Ca3Ga2O6 in I4/mmm, at 9 GPa | GW (G0W0@PBEsol) | computed band gap 3.69 eV
cubic Sr2Si in Fm-3m, +0.8% biaxial strain in the (001) plane | DFT (PBEsol) | energy relative to the unstrained cell 0.753 meV/atom | mean in-plane stress, positive in tension 0.600 GPa